Calculated properties

r2SCAN run on LiAgF2(01-12) surface (R-3m, rhombohedral) finished: ionization potential (IP) = 6.13 eV